Calculated properties

[r2SCAN] K₅La₄Si₄O₁₆F [I4̄, #82]: phonon cutoff frequency = 986 cm⁻¹, frequency of the highest longitudinal optical (LO) mode at the Γ point = 982 cm⁻¹, average phonon frequency = 363 cm⁻¹, T_D derived from the average phonon frequency = 697 K, largest phonon band gap = 285 cm⁻¹, vibrational energy at 0 K = 67.6 meV/atom
[r2SCAN] MgGaCrS₄ (magnesium gallium chromium sulfide) [Imma, #74]: phonon cutoff frequency = 423 cm⁻¹, frequency of the highest longitudinal optical (LO) mode at the Γ point = 406 cm⁻¹, average phonon frequency = 241 cm⁻¹, T_D derived from the average phonon frequency = 462 K, largest phonon band gap = 8 cm⁻¹, vibrational energy at 0 K = 44.7 meV/atom
[r2SCAN+U] Cs₂KCoF₆ (cesium potassium cobalt fluoride) [Immm, #71]: phonon cutoff frequency = 526 cm⁻¹, frequency of the highest longitudinal optical (LO) mode at the Γ point = 526 cm⁻¹, average phonon frequency = 198 cm⁻¹, T_D derived from the average phonon frequency = 379 K, largest phonon band gap = 65 cm⁻¹, vibrational energy at 0 K = 36.8 meV/atom
[r2SCAN] Na6WP4 [P63mc]: phonon cutoff frequency = 435 cm⁻¹, average phonon frequency = 186 cm⁻¹, T_D derived from the average phonon frequency = 356 K, largest phonon band gap = 136 cm⁻¹, vibrational energy at 0 K = 34.5 meV/atom, c_v at 298 K = 0.569 kJ/(kg K)
[r2SCAN+U] Cs₄CdNi₃F₁₂ (cesium cadmium nickel fluoride) [R3̄m, #166]: phonon cutoff frequency = 485 cm⁻¹, average phonon frequency = 209 cm⁻¹, T_D derived from the average phonon frequency = 402 K, largest phonon band gap = 31 cm⁻¹, vibrational energy at 0 K = 38.9 meV/atom, c_v at 298 K = 0.428 kJ/(kg K)
[r2SCAN+rVV10] AgSc₅Te₈ (silver scandium telluride) [F4̄3m, #216]: phonon cutoff frequency = 257 cm⁻¹, frequency of the highest longitudinal optical (LO) mode at the Γ point = 257 cm⁻¹, average phonon frequency = 129 cm⁻¹, T_D derived from the average phonon frequency = 247 K, largest phonon band gap = 16 cm⁻¹, vibrational energy at 0 K = 24.0 meV/atom
[r2SCAN] K3PuO4(OH)2·2H2O [P21/c]: phonon cutoff frequency = 3581 cm⁻¹, frequency of the highest longitudinal optical (LO) mode at the Γ point = 3581 cm⁻¹, average phonon frequency = 755 cm⁻¹, T_D derived from the average phonon frequency = 1448 K, largest phonon band gap = 1231 cm⁻¹, vibrational energy at 0 K = 140.4 meV/atom
[r2SCAN] Ca₂BN₂F [Pnma, #62]: phonon cutoff frequency = 1827 cm⁻¹, average phonon frequency = 418 cm⁻¹, T_D derived from the average phonon frequency = 801 K, largest phonon band gap = 648 cm⁻¹, vibrational energy at 0 K = 77.7 meV/atom, c_v at 298 K = 0.814 kJ/(kg K)
[r2SCAN+rVV10] GaTeCl [Pnnm]: phonon cutoff frequency = 380 cm⁻¹, frequency of the highest longitudinal optical (LO) mode at the Γ point = 380 cm⁻¹, average phonon frequency = 148 cm⁻¹, T_D derived from the average phonon frequency = 285 K, largest phonon band gap = 110 cm⁻¹, vibrational energy at 0 K = 27.6 meV/atom
[r2SCAN+U] BaV₆O₁₁ (barium vanadium oxide) [Cmcm, #63]: phonon cutoff frequency = 731 cm⁻¹, average phonon frequency = 362 cm⁻¹, T_D derived from the average phonon frequency = 695 K, largest phonon band gap = 34 cm⁻¹, vibrational energy at 0 K = 67.3 meV/atom, c_v at 298 K = 0.555 kJ/(kg K)
[r2SCAN] KAsF6 [R-3]: phonon cutoff frequency = 734 cm⁻¹, frequency of the highest longitudinal optical (LO) mode at the Γ point = 734 cm⁻¹, average phonon frequency = 317 cm⁻¹, T_D derived from the average phonon frequency = 608 K, largest phonon band gap = 138 cm⁻¹, vibrational energy at 0 K = 59.0 meV/atom
[r2SCAN] Mg₂HgCdS₄ (magnesium mercury cadmium sulfide) [I4̄2m, #121]: phonon cutoff frequency = 385 cm⁻¹, frequency of the highest longitudinal optical (LO) mode at the Γ point = 385 cm⁻¹, average phonon frequency = 204 cm⁻¹, T_D derived from the average phonon frequency = 391 K, largest phonon band gap = 24 cm⁻¹, vibrational energy at 0 K = 37.9 meV/atom
[r2SCAN+U] CoIn₂SnO₆ (cobalt indium tin oxide) [R3, #146]: phonon cutoff frequency = 650 cm⁻¹, frequency of the highest longitudinal optical (LO) mode at the Γ point = 642 cm⁻¹, average phonon frequency = 337 cm⁻¹, T_D derived from the average phonon frequency = 647 K, largest phonon band gap = 16 cm⁻¹, vibrational energy at 0 K = 62.7 meV/atom
[r2SCAN] Ca₃Ga₂Sn₂SiO₁₂ [I4₁/acd, #142]: phonon cutoff frequency = 941 cm⁻¹, frequency of the highest longitudinal optical (LO) mode at the Γ point = 941 cm⁻¹, average phonon frequency = 390 cm⁻¹, T_D derived from the average phonon frequency = 747 K, largest phonon band gap = 108 cm⁻¹, vibrational energy at 0 K = 72.5 meV/atom
[r2SCAN] YF₃ (yttrium fluoride) [P6₃/m, #176]: phonon cutoff frequency = 483 cm⁻¹, frequency of the highest longitudinal optical (LO) mode at the Γ point = 483 cm⁻¹, average phonon frequency = 281 cm⁻¹, T_D derived from the average phonon frequency = 538 K, largest phonon band gap = 30 cm⁻¹, vibrational energy at 0 K = 52.2 meV/atom
[r2SCAN] SrCa4O5 [C2/m]: phonon cutoff frequency = 553 cm⁻¹, frequency of the highest longitudinal optical (LO) mode at the Γ point = 553 cm⁻¹, average phonon frequency = 277 cm⁻¹, T_D derived from the average phonon frequency = 531 K, largest phonon band gap = 0 cm⁻¹, vibrational energy at 0 K = 51.5 meV/atom